Computed values

## CuGaSTe (#9)
PET-MAD-S 1.6 (machine-learned potential) results
lowest zone-centre optic mode frequency (negative when imaginary): 66.37 cm^-1

## TiV2Mn (#225)
GGA-PBEsol results
lowest zone-centre optic mode frequency (negative when imaginary): 233.7 cm^-1

## BeHg6Te7 (R3)
GGA-PBEsol results
lowest zone-centre optic mode frequency (negative when imaginary): 26.65 cm^-1

## SrOsF6 (#148)
SevenNet-l3i5 (machine-learned potential) results
lowest zone-centre optic mode frequency (negative when imaginary): 53.76 cm^-1

## Fe2Co3Ga (Cmmm)
PET-OMat-S (machine-learned potential) results
lowest zone-centre optic mode frequency (negative when imaginary): 102.7 cm^-1

## Pd4NiCuSn2 (#47), +4.5% shear deformation between [010] and [001]
GGA-PBEsol results
lowest zone-centre optic mode frequency (negative when imaginary): 89.00 cm^-1

## Pd6AuCu (P4/mmm)
GGA-PBEsol results
lowest zone-centre optic mode frequency (negative when imaginary): 97.20 cm^-1

## Cd2Ga2Sn3 (#2)
GGA-PBEsol results
lowest zone-centre optic mode frequency (negative when imaginary): 32.55 cm^-1